Simulation summary

formula & symmetry & system & theory & remark & result \\
\hline
reaction Ni(iPr-amd)* → Ni(CH3CH(CH3)NC(CH3)NC(CH3)CH3)* + H* on Al/Ni-terminated NiAl(110) & - & iPr-amd: N,N'-diisopropylacetamidinate & rev-vdW-DF2 & this method puts whole depositions too far uphill & ΔE$_{rxn}$ (species adsorbed separately) 0.49 eV \\
bare Ru(0001) & - & C atom (bonded to H and 2 C; one of 2 alike) of intact adsorbed Mo(C6H6)2, coverage 0.99 per nm² & PBEsol ΔSCF on r2SCAN+rVV10 geometries & not checked against measurements; partly dissociated, with a bond stretched by over 18%; at best metastable, as a reacted form is lower & core-level C 1s binding-energy shift (relative to C bonded to H, 2 C and Mo in gaseous Mo(C6H6)2, after adding the adsorbate-free surface's work function) -0.50 eV \\
reaction IrH(PF3)4(g) + SiH2Cl2(g) → IrSi(s) + 4 PF3(g) + 1/2 H2(g) + 2 HCl(g) & - & - & ωB97M-V with measured sublimation enthalpies and rev-vdW-DF2's formation energy of the solid & this method missed its lab check & 298 K reaction enthalpy 2.49 eV \\
Ge dangling bond (backed by two Ge and one O) with added OH near the interface of Al2O3 on Ge(001) & - & 0.8 Å inside the Ge from interface 1, where its top (001) surface meets Al$_2$O$_3$ & DFT-HSE06 & one site in one model; the site was built around H, so may be tight; a lower structure may be missing; the passivant also bonds to other atoms; not checked against measurements & passivation reaction energy (negative if exothermic) exchanging atoms with O2 molecules and H2 molecules (Fermi level at mid-gap of Ge) -3.47 eV; reaction energy ΔE of defect + H$_2$O → passivated defect + 1/2 H$_2$ (Fermi level at Ge midgap, negative when exothermic) -0.85 eV \\
amorphous TiO$_2$ with 4.1 OH/nm² & - & reaction Hf(OiPr)4 → Hf(OiPr)3* + OiPr* (Hf(OiPr)4 = tetraisopropoxohafnium), at a gas pressure of 10 Pa, in a 1.46 nm² simulation cell & transition-state theory on optB88-vdW//r2SCAN+rVV10 & r2SCAN+rVV10 missed its lab check on sticking probabilities; a lower path may exist; one patch of a glass that a learned potential made & log10 of the surface reaction rate constant relative to the adsorbed state, k in s⁻¹, T = 250 °C 7.2 \\
α-cristobalite SiO$_2$(101) at a single-silanol coverage of 4.9 groups/nm² & - & etch step (*O)3Hf(OH) + HF(g) → (*O)3HfF + H2O(g) (HF replacing OH; Hf in place of the reacting Si atom), in-plane cell area of 1.63 nm² & r2SCAN+rVV10 & - & E$_{HOMO}$ (slab, before reaction, vs. vacuum) -8.21 eV; slab LUMO energy vs. vacuum before the reaction step -1.62 eV; slab HOMO energy vs. vacuum after reaction, with any gas-phase product removed -8.24 eV; position of the slab's lowest empty electronic level after the step and loss of any gaseous product (vacuum level set to zero) -1.60 eV \\
bulk ZrF4 & C2/c & etch reaction ZrF4(s) + CF3COOH(g) → ZrF3(CF3COO)(g) + HF(g) & ωB97M-V//r2SCAN+rVV10 & only r2SCAN+rVV10 has a lab check's verdict & overall ΔE per removed atom 2.88 eV \\
gaseous TaFCl2 & - & name: dichlorofluorotantalum & ωB97X-D3(BJ) & a ground state's spin is unsure & charge on the Ta atom from Hirshfeld population analysis (HPA) 0.45 e; charge on the F atom from Hirshfeld population analysis (HPA) -0.19 e; Hirshfeld net atomic charge on each chlorine -0.13 e \\
an isolated pair of neutral Y and Tc atoms & - & lowest electronic state found, classical scattering by the repulsive part of the potential, by centre-of-mass energy & scalar-relativistic LDA & not checked against measurements & σ$_m$ at 100 eV 4.42 Å²; σ$_m$ at 300 eV 2.97 Å²; σ$_m$ at 1000 eV 1.70 Å²; σ$_m$ at 3000 eV 0.887 Å² \\
amorphous Ga-Zn-O with Ga:Zn = 1:5 & - & O atom (bonded to 4 Zn at 1.88 to 2.34 Å), defect-free, melt-quenched sample 2 & DFT-r2SCAN & such values missed their lab check; a learned potential made the glass; the sign means little, as η is near 1 & C_Q (e²qQ/h) of ¹⁷O 3.09 MHz; quadrupolar asymmetry 0.98 \\
2-atom tungsten cluster on the (100) surface of copper & - & putative global minimum, unreacted with the surface & RPBE & the same calculation in r2SCAN+rVV10 missed its lab check & energy per atom to break the cluster up completely into isolated adatoms on the surface 1.60 eV; energy to remove one atom from the cluster as an isolated adatom 3.20 eV; formation energy per atom with respect to bulk metal 3.08 eV; cohesive energy per atom of the adsorbed cluster, including its bonding to the surface, vs. free atoms (positive = bound) 4.58 eV \\
absorbed moisture (a single H2O, molecular or as two -OH groups) in InGaZnO$_4$ quenched to the amorphous state at 270 K/ps & - & at a site beside a void where it rests at charge 0 as two hydroxyls, with O bonded to Zn at 2.00 Å, Zn at 2.06 Å, Ga at 2.11 Å, and O bonded to Zn at 2.06 Å, In at 2.11 Å & HISS & a learned potential made the glass; not checked against measurements, and a related check on crystals missed; one site in one model & E$_{2OH}$ − E$_{molecule}$ -0.21 eV \\
near-interface H interstitial in the m-ZrO$_2$(001)/a-SiO$_2$ stack & - & 4.7 Å beyond interface 1 into m-ZrO$_2$, bonded neighbors 1 O at defect charge +1 and 3 Zr at defect charge -1 & DFT-r2SCAN & one site in one model; the same calculation in HSE06 missed its lab check & +1/-1 transition energy with respect to the valence-band top of monoclinic ZrO$_2$ 3.20 eV \\
amorphous In-Ga-Zn oxide (In:Ga:Zn = 3:1:2) & - & In atom (neighbours O at 2.08, 2.09, 2.11, 2.12 and 2.25 Å; nearest metal Ga at 3.12 Å; 4.31 Å from the defect) at an O vacancy (charge +1; the missing O was bonded to 1 In, 2 Ga and 1 Zn; nearest metals In at 1.8 Å, Ga at 2.1 Å, Zn at 2.1 Å, Ga at 2.2 Å and In at 3.8 Å) & DFT-r2SCAN & not checked against measurements; a learned potential made the glass; it may ionize in a larger cell; this method's Ga and In couplings were 30 to 70% too small in two measured radicals; the isotropic part lacks core polarization; this form is never the stable one in HSE06 & ¹¹⁵In hyperfine tensor average (A$_{xx}$ + A$_{yy}$ + A$_{zz}$)/3 113 MHz; ¹¹⁵In HFCC (smallest-magnitude principal component) 111 MHz; ¹¹⁵In hyperfine interaction along the principal axis of second-strongest coupling 112 MHz; principal ¹¹⁵In hyperfine coupling constant of greatest magnitude 117 MHz \\
Zr impurity replacing Hf at the 180° DW on (110) in the polar o-phase (Pca2_1) of Hf$_{0.5}$Zr$_{0.5}$O$_2$ & - & with the tetragonal pattern reversed and the polar layers in register, cations ordered in planes that alternate along c, charge 0, defect at (0.5, 0.5, 0) of the non-polar parent's cell, one defect per 74 Å² of wall & LDA on r2SCAN+rVV10 geometries & not checked against measurements & defect–wall interaction energy, with attraction counted as positive 0.024 eV; absolute difference in defect energy between the two domains 0.001 eV \\
amorphous Si$_3$N$_4$ surface with 4.3 NH$_2$ nm⁻² and 4.3 NH nm⁻² & - & reaction N-H* + Hf(OtBu)4 → N-Hf(OtBu)3* + tBuOH (Hf(OtBu)4 = tetrakis(tert-butoxo)hafnium) at a full inhibitor layer of acetic acid (bound by AcOH + NH2* → C2H3O2* + NH3; 4.3 per nm²), less one molecule per cell,, at a gas pressure of 10 Pa, in a 1.16 nm² simulation cell & transition-state theory on r2SCAN+rVV10 & not checked against measurements; its edge-sharing tetrahedra may be unusually reactive; one patch of a glass that a learned potential made; the slab has a lower form; with estimated vibrations & log10 of the back-reaction rate constant in s⁻¹ at 250 °C 9.6; log10 of the reactive uptake coefficient at 250 °C -21.3 \\